DFT results

SrEuI2F2 (P4mm) by r²SCAN+rVV10 shifted to the HSE06 gap -> direct absorption edge (α = 1 μm⁻¹) 3.76 eV, calculated onset energy in excess of the band gap Eg 0.17 eV, direct absorption edge (α = 10 μm⁻¹) 4.18 eV, α_direct at λ = 589 nm 0.00 per μm, ideal solar cell efficiency for a 0.5 μm thick absorber with direct absorption only 0.4 %